Sc3CSeF (P21/m, #11) / r²SCAN / states at the Fermi level per eV per atom of its element (Sc 3d): 0.84 / states at the Fermi level per eV per atom of its element (C 2p): 0.054 / states at the Fermi level per eV per atom of its element (Se 4p): 0.055 / states at the Fermi level per eV per atom of its element (F 2p): 0.027
Y2NiS (Cmcm) / r²SCAN / states at the Fermi level per eV per atom of its element (Y 4d): 0.77 / states at the Fermi level per eV per atom of its element (Ni 3d): 0.56 / states at the Fermi level per eV per atom of its element (S 3p): 0.065
Mg4VPt15 (P4/mmm, #123) / r²SCAN / states at the Fermi level per eV per atom of its element (V 3d): 1.51 / states at the Fermi level per eV per atom of its element (Pt 5d): 0.83
YCu2In3 (P6/mmm) / r²SCAN / states at the Fermi level per eV per atom of its element (Y 4d): 0.90 / states at the Fermi level per eV per atom of its element (Cu 3d): 0.065 / states at the Fermi level per eV per atom of its element (In 5s): 0.070 / states at the Fermi level per eV per atom of its element (In 5p): 0.18
AgReCl6 (R-3) / r²SCAN / states at the Fermi level per eV per atom of its element (Ag 4d): 0.25 / states at the Fermi level per eV per atom of its element (Re 5d): 1.61 / states at the Fermi level per eV per atom of its element (Cl 3p): 0.30
PtCuAu6 (P4/mmm, #123) / r²SCAN / states at the Fermi level per eV per atom of its element (Pt 5d): 0.27 / states at the Fermi level per eV per atom of its element (Cu 3d): 0.064 / states at the Fermi level per eV per atom of its element (Au 5d): 0.12
Ti3Zn4 (R-3, #148) / r²SCAN / states at the Fermi level per eV per atom of its element (Ti 3d): 1.11 / states at the Fermi level per eV per atom of its element (Zn 3d): 0.014
Cu4AgSn (F-43m) / r²SCAN / states at the Fermi level per eV per atom of its element (Cu 3d): 0.13 / states at the Fermi level per eV per atom of its element (Ag 4d): 0.082 / states at the Fermi level per eV per atom of its element (Sn 5s): 0.070 / states at the Fermi level per eV per atom of its element (Sn 5p): 0.83
BaNiN (P4/mmm, #123) / r²SCAN / states at the Fermi level per eV per atom of its element (Ba 5d): 0.27 / states at the Fermi level per eV per atom of its element (Ni 3d): 0.54 / states at the Fermi level per eV per atom of its element (N 2p): 0.32
Ba8In3Ga2 (Cmmm, #65) / r²SCAN / states at the Fermi level per eV per atom of its element (Ba 5d): 0.49 / states at the Fermi level per eV per atom of its element (In 5s): 0.014 / states at the Fermi level per eV per atom of its element (In 5p): 0.91 / states at the Fermi level per eV per atom of its element (Ga 4s): 0.011 / states at the Fermi level per eV per atom of its element (Ga 4p): 1.42
NiIr4 (I4/m, #87) / r²SCAN / states at the Fermi level per eV per atom of its element (Ni 3d): 1.31 / states at the Fermi level per eV per atom of its element (Ir 5d): 0.86
Ca2Cu6P5 (I4/mmm, #139) / r²SCAN / states at the Fermi level per eV per atom of its element (Ca 3d): 0.11 / states at the Fermi level per eV per atom of its element (Cu 3d): 0.095 / states at the Fermi level per eV per atom of its element (P 3p): 0.23